First-principles data

Compound	Case	Method	Remark	Result
MgZnO2:Nb (space group Pmc2₁) with Nb substituting 6.25% of Mg, [Nb_Mg] = 1.3×10²¹ cm⁻³	long-range-ordered alloy, regularly spaced neutral dopants, constrained to the pristine r2SCAN cell, no SO coupling	LAK on r2SCAN geometries	not checked against measurements	rms electron–defect scattering matrix element of the dopant multiplied by supercell volume Ω, for q = 0.74 Å⁻¹ at 1.26 eV from the conduction band edge 47 eV Å³
MgZnO2 (Pmc2₁) with Sb replacing 3.12% of the Zn atoms, a dopant density of 6.6×10²⁰ cm⁻³	ordered alloy, periodic neutral dopants, undoped r2SCAN lattice, site symmetry m, no SOC	LAK on r2SCAN geometries	not checked against measurements; another form is close in energy, and other methods may prefer it	rms electron–defect scattering matrix element of the dopant multiplied by supercell volume Ω, for q = 0.56 Å⁻¹ at 0.78 eV from the conduction band edge 180 eV Å³